First-principles data

[r2SCAN] AgCrTiS4 in P2/m: AFM ordering temperature (TN) = 32 K, magnetic ordering temperature in the mean-field approximation = 59 K, asymptotic Curie temperature = 25 K, largest spin-wave velocity = 2.4 km/s
[r2SCAN with HSE06 band edges] CeHf3O8 in P1, Al dopant on a Hf site, 1a site, fractional coordinates 0.48, 0.51, 0.95, growth limit where the defect forms most readily: defect formation energy with EF halfway between the VBM and CBM = 1.68 eV
[HSE06 with spin–orbit coupling] Bi4Se3S3 in Pmc21, hole carriers: max. power factor/τ (T = 600 K) = 12 ×10¹⁰ W/(m K² s), max. power factor/τ (T = 900 K) = 23 ×10¹⁰ W/(m K² s)
[r2SCAN with HSE06 band edges] BaBi2O6 in P-31m, W dopant on a Bi site, in equilibrium with the competing phases the host would decompose into: defect formation energy at the valence band maximum (q = +1) = -0.96 eV
[r2SCAN with HSE06 band edges] K2ZrGe2O7 in C2/c, Zr antisite on the Ge site, Δμ at the growth limit of lowest defect ΔHf: defect formation energy at the valence band maximum (q = +2) = 0.52 eV, defect formation energy at the valence band maximum (q = +1) = -0.41 eV, defect formation energy at the valence band maximum (q = 0) = 0.89 eV, defect formation energy at the valence band maximum (q = -2) = 10.65 eV
[r2SCAN] Ba6Sn2N in P21/c: V/N = 39.5 Å^3/atom
[r2SCAN] Zr4Au2In5 in P2/m: zz component of the Au electric-field-gradient tensor in its principal axis system = 16.5 ×10²¹ V/m², ηQ(Au) = 0.65, size of the Au NMR quadrupolar coupling CQ = 219 MHz, highest-frequency Au NQR line = 117 MHz
[r2SCAN] Mg2MnTcN4 in P2: net magnetization = 0.38 μB/atom
[r2SCAN] Th(AsO4)F in C2/m, calculated at 300 K: single-grain lattice thermal conductivity κl (a axis, 100 nm grain) = 2.7 W/m-K
[r2SCAN with HSE06 band edges] Sr2RhTaO6 in I4/m, vanadium dopant on a Rh site, Δμ at the growth limit of lowest defect ΔHf: defect formation energy with EF halfway between the VBM and CBM = 1.24 eV
[GW (G0W0@r2SCAN)] AgTaO3 in P4/mbm: theoretical lowest direct bandgap = 3.70 eV, QP weight at the VBM = 0.75, quasi-particle pole strength at the conduction band bottom = 0.80, theoretical Eg^SOC = 3.53 eV, theoretical spin-orbit-corrected direct band-gap energy = 3.63 eV
[r2SCAN with spin–orbit coupling] MgZn4Se5 in P3m1, hole carriers: S (300 K, doping 1e+18 cm⁻³) = 422 μV K⁻¹, S (300 K, doping 1e+19 cm⁻³) = 237 μV K⁻¹, S (300 K, doping 1e+20 cm⁻³) = 132 μV K⁻¹, S (300 K, doping 1e+21 cm⁻³) = 43 μV K⁻¹
[r2SCAN with HSE06 band edges] NbO(AsO4) in P4/n, Cl dopant on an O site, 2c site at fractional coordinates (0.25, 0.25, 0.73), growth optimized for forming this defect (remark: further charges may be stable): defect formation energy at the valence band maximum (q = +1) = -1.54 eV
[r2SCAN0] B1 columbium carbide: net magnetization = 0.00 μB/atom
[r2SCAN] FeSi-type rhenium monosilicide: energy of the lowest plasmon mode = 23.60 eV
[r2SCAN] La4Ga in P-421c: zz component of the Ga electric-field-gradient tensor in its principal axis system = -5.10 ×10²¹ V/m², ηQ(Ga) = 0.00